Compound  Space group  System  Method  Volume per atom [Å³/atom]
trigonal In2GaAlN4  P3m1  P3m1 ordering, 20% unlike pairs  PET-OMat-S (machine-learned potential)  13.6
hexagonal ZrMoN2  P-6m2  -  DFT-PBE  11.0
rhombohedral Bi4Te2Se  R-3m  uniaxially strained by +1.6% along [1-100]  PET-OMAD-S+D3(BJ) (machine-learned potential)  30.5
orthorhombic Mg2CdO3  Immm  -  BLYP  11.5
Sb2POI  P4/nmm  -  SevenNet-0 (machine-learned potential)  27.5
trigonal ordered Ta0.5Nb0.5N  P3m1  uniaxially strained by +1% along [11-20]  PET-MAD-S 1.6 (machine-learned potential)  10.7
orthorhombic Ce2Al2GeSi  Imm2  -  MACE-MPA-0 (machine-learned potential)  21.8
hexagonal GeZrN2  P-6m2  -  DFT (LDA)  12.2